Simulation summary

1. C2H4/Mo(110), clean surface, molecularly adsorbed at 0.89 per nm²: r²SCAN+rVV10 (remark: at best metastable, as a reacted form is lower in r2SCAN+rVV10) net Bader charge on the adsorbate -0.83 e, work function change on adsorption -0.39 eV
2. HfZrO4 (space group No. 7), pair made of a vacant O site and a F-on-O substitution, polar orthorhombic phase, Hf and Zr in alternate (001) planes, charge 0, spin 1/2, on the O site with 2 Hf and 1 Zr at a mean 2.11 Å and the O site with 2 Hf and 2 Zr at a mean 2.19 Å, about C1 symmetry, nucleus: Zr with 6 O at 2.05 to 2.27 Å, 3.53 Å from the atom with the most spin: HSE06 hybrid DFT (remark: hardly checked against measurements for such a metal; the orbital term is left out, and may be large; the isotropic part lacks core polarization) axial ⁹¹Zr hyperfine coupling b (A∥ = a + 2b) -5.80 MHz
3. pair of neutral P and Ge atoms in vacuum, in the lowest electronic state located: scalar-relativistic r²SCAN highest occupied orbital energy (0.5 Å apart) -2.05 eV, highest occupied orbital energy (0.6 Å apart) -1.37 eV, highest occupied orbital energy (0.7 Å apart) -2.38 eV, highest occupied orbital energy (0.8 Å apart) -3.03 eV, highest occupied orbital energy (0.9 Å apart) -3.48 eV, highest occupied orbital energy (1 Å apart) -3.87 eV
4. amorphous SiO2 with 4.1 OH per nm², reaction O-H* + HfCl4 → O-HfCl3* + HCl at a full inhibitor layer of acetic acid (bound by AcOH + OH* → C2H3O2* + H2O; 3.4 per nm²), 1.45 nm² cell: HSE06-D3(BJ)//r²SCAN+rVV10 (remark: not checked against measurements; one patch of a glass that a learned potential made; the slab has a lower form) transition-state energy (relative to the separated reactants) -0.08 eV, activation barrier (from the adsorbed state) 1.29 eV, shift of the transition-state energy by the inhibitor (inhibited less uninhibited surface, each at its best site) 0.65 eV, reaction energy (from the separated reactants to the separated products) -0.29 eV